Simulation summary

ZrRu3C (Pm-3m), (110) surface, ending in half a plane of Ru over ZrRuC; r2SCAN; WF 4.32 eV
GaRh₂La₂(110) (Cmce), top layer Ga, then LaRh; r2SCAN; WF 3.27 eV
NbSe3 (P21/m), (001) surface, ending in Se over 2 Se and Nb; r2SCAN+rVV10; WF 4.50 eV
Ca4PtZn3 (Pmm2), (100) surface, ending in Ca2Zn2 over Ca2PtZn; r2SCAN; WF 2.98 eV